First-principles data

We ran transition-state theory on optB88-vdW//r2SCAN+rVV10 on the reaction [C6H6N]* + ZrCl4 → Cl* + [C6H6N]ZrCl3 at a full inhibitor layer of aniline (bound by aniline → C6H6N* + ½ H2; 4.5 per nm²) on bare (100) face of TiN (1.78 nm² cell, gas at 10 Pa) (remark: not checked against measurements; from a constrained structure, not a true saddle; in the adsorbed product the ligand only bridges to the surface; the constraint may raise the top; with estimated vibrations) and found that its log10 of the reverse rate constant in s⁻¹ (250 °C) is 7.4.